| Compound | Symmetry | Case | Method | Surface energy [J m-2] |
|---|---|---|---|---|
| vysotskite (PdS) | P42/m | (110) surface | r²SCAN | 0.98 |
| tetragonal Ga2GeS | I-42d | (110) surface | r2SCAN+rVV10 | 0.79 |
| tetragonal Nd2ScSi2 | P4/mbm | (110) surface | r²SCAN | 1.38 |
| Pt2Bi5 | C2/c | (111) surface | r²SCAN | 0.56 |
| tetragonal Ti2Ga2Al | P4/m | (121) surface | r2SCAN+rVV10 | 1.81 |
| LaAl2Ge2 | P-3m1 | (10-12) surface | r2SCAN+rVV10 | 0.92 |
| DyPdCu4 | F-43m | (111) surface | r²SCAN | 1.55 |
| hexagonal CaPd2Cu3 | P6/mmm | (10-11) surface | r²SCAN | 1.48 |